alpha-aluminium oxide (No. 167), N–Ca complex (N_O–Ca_Al), charge +1, spin 1/2, about C1 symmetry, nucleus: Al with 6 O at 1.83 to 2.01 Å, 2.63 Å from the atom with the most spin; DD-PBE0 on HSE06 geometries (remark: this charge is never the stable one); ²⁷Al quadrupolar coupling constant 1.75 MHz; local spin population from Voronoi analysis 0.004 electrons
w-aluminium nitride, substitutional Ir on the Al site, charge -2, spin 1, about C3v symmetry, nucleus: Al with 4 N at 1.83 to 1.93 Å, 3.09 Å from the atom with the most spin, mean of 6 alike; DD-PBE0 on HSE06 geometries; ²⁷Al quadrupolar coupling constant -7.05 MHz; local spin population from Voronoi analysis 0.014 electrons